With DFT-HSE06, we obtain for Ag_In in IGZO (ZnInGaO4) (#160) a zero phonon line (hole capture at charge -1) of 1.79 eV, a relaxation energy (hole capture at charge -1) of 0.91 eV, a mean phonon energy (hole capture at charge -1) of 42 meV, a lower bound on the Huang Rhys factor (hole capture at charge -1) of 21.4, a classical barrier to nonradiative capture (hole capture at charge -1) of 0.22 eV and an emission peak if radiative (hole capture at charge -1) of 0.89 eV.
Calculations on randomly placed Al atoms on Ca sites in Al2Ca (Fd-3m) (5.9 per 100 lattice sites, or 18% of the Ca sites) with DFT-PBEsol yield a typical distance from Ca to the nearest Ca of 3.43 Å, a typical distance from Ca to the nearest Al of 3.21 Å and a typical distance from Al to the nearest Al of 2.76 Å.
With transition-state theory on ωB97M-V//r2SCAN+rVV10, we obtain for the reaction HfCl4 → HfCl4 (which only trades Cl with the surface, and is left with no bond to it) on Cl-terminated Si(100)-(2×1), one Cl per surface dimer atom (1.18 nm² cell, gas at 10 Pa) (remark: r2SCAN+rVV10 missed its lab check on sticking probabilities; a product has no bond to the surface, and might desorb) a log10 of the reverse rate constant in s⁻¹ (250 °C) of 3.6.
With DFT-PBEsol, we obtain for Ga on Ti's site at the prismatic ⟨a⟩ edge dislocation in titanium (Ti) (#194) (Burgers vector 1/3⟨11-20⟩, line along [0001], glide plane (1-100), one defect per 9.2 Å of line) a distance from Ga to its nearest atom (at the core) of 2.59 Å, a Löwdin charge of Ga (at the core) of -1.13 e, a distance of its best site from the core's centre of 1.3 Å and an excess Voronoi volume of its best site in the clean core of -4.4 %.
With r2SCAN + Landauer transport, we obtain for O in bcc Mo (at the Σ7 (321)[-111] STGB) (interstitial, 1.08 solute atoms per nm²) (remark: this method missed its lab check on pure metals' clean boundaries; may not be converged) a specific resistance added to the clean boundary's of 0.040 fΩ m², a specific resistance of 0.807 fΩ m², a mean electron reflection probability of 49.0 % and a Landauer conductance per area of 0.6077 ×10¹⁵ S/m².
Calculations on a single Cl_Si defect 0.4 Å beneath the Si-terminated ZrSi2(021) surface (axes c < a < b) with BEEF-vdW on rescaled rev-vdW-DF2 geometries (remark: the same calculation in rev-vdW-DF2 missed its lab check on pure metals) yield a substitution energy (Cl taken from gaseous HCl minus ½ H2, Si returned to solid Si) of -1.00 eV and a segregation energy (from the like site 5.3 Å deep, negative if this site is favored) of -2.93 eV.
With HSE06-D3(BJ)//r2SCAN+rVV10, we obtain for the reaction Ge2H6(g) + H* → GeH3* + GeH4(g) (exchange with a surface group; the two bonds swap partners) at a surface Si atom on H-terminated Si(001)-(2×1) with one subsurface P atom directly below the reaction site (2.36 nm² cell) (remark: not checked against measurements; a lower path may exist; its electronic state is in doubt) an activation barrier (from the adsorbed state) of 2.06 eV, a transition-state energy (relative to the separated reactants) of 1.54 eV, a reverse barrier (from the adsorbed products) of 2.12 eV and an overall barrier (largest rise from any state to a later one, desorption included) of 2.06 eV.
Calculations on a C atom (in C4H12N, which has no bond to the surface; bonded to 2 H, N and C) of reacted BuNH2 (turned into C4H12N (with H from the slab, with no bond to the surface)) on O-terminated TiN(111) (1 ML of O on the sites of the next N layer, with H on one third of the O atoms) (coverage 1.08 per nm²) with r2SCAN on r2SCAN+rVV10 geometries (remark: an idealized termination; other products may be lower) yield a Bader charge of C (ground state) of 0.33 e.